Calculated properties

When TiTaPtZn in P4mm is calculated with GGA-PBE (remark: doubtful: it includes the strain energy of another functional's geometry), the E<sub>f</sub> is -0.3 eV per atom.

We ran SevenNet-0 (machine-learned potential) on Pb2SnHfO6 in P4mm and found that its E<sub>f</sub> is -2.0 eV per atom.

When Ag3IBr2 in P-3m1 is calculated with MACE-MPA-0 (machine-learned potential), the E<sub>f</sub> is -0.4 eV per atom.

We ran GGA-PBEsol on Ni3O4 in Fd-3m and found that its E<sub>f</sub> is -0.9 eV per atom.

We ran MACE-MPA-0 (machine-learned potential) on Nb<sub>3</sub>ZrO<sub>8</sub> in I-42m and found that its E<sub>f</sub> is -2.7 eV per atom.

When Zr<sub>6</sub>GaAl<sub>5</sub> in C2/m is calculated with PET-OMAD-S (machine-learned potential), the E<sub>f</sub> is -0.5 eV per atom.

When TiSiTe<sub>2</sub> in Pmm2 is calculated with PET-MAD-S 1.6 (machine-learned potential) (remark: doubtful: it includes the strain energy of another functional's geometry), the E<sub>f</sub> is -0.3 eV per atom.

We ran LDA on InGaSSe in R3m and found that its E<sub>f</sub> is -0.5 eV per atom.

We ran GGA-PBEsol on Li<sub>2</sub>VInO<sub>4</sub> in P2/m (remark: doubtful: it includes the strain energy of another functional's geometry) and found that its E<sub>f</sub> is -2.0 eV per atom.

We ran PBE+U on Li<sub>6</sub>TiCr<sub>2</sub>F<sub>18</sub> in P-3m1 and found that its E<sub>f</sub> is -3.1 eV per atom.

We ran GGA-PBE on Mn<sub>3</sub>IrGe in P2<sub>1</sub>2<sub>1</sub>2<sub>1</sub> and found that its E<sub>f</sub> is -0.1 eV per atom.

We ran r²SCAN on HfZrTiN<sub>3</sub> in C2/c and found that its E<sub>f</sub> is -1.9 eV per atom.